DFT results

ordered Sr0.5Ca0.5Sb2 (space group No. 2) by HSE06 → formation energy referenced to the P21/m phases of SrSb2 and CaSb2 7.842 meV atom⁻¹